DFT results

formula & symmetry & system & method & result \\
\hline
ordered CdS$_{0.5}$Se$_{0.5}$ & No. 156 & (11-20) plane strained biaxially by +2.25% & HSE06@PBE & calculated minimum direct band gap 1.352 eV \\
W$_{3}$GeSi$_{5}$ & No. 42 & (001) plane strained biaxially by +3% & DFT-PBEsol & length of lattice vector a 4.692 Å; lattice parameter b 14.08 Å; c lattice constant 7.797 Å; D$_{calc}$ 9.863 g/cm³; average nearest-neighbor distance 2.580 Å; minimum distance from Ge to its nearest neighbors 2.579 Å \\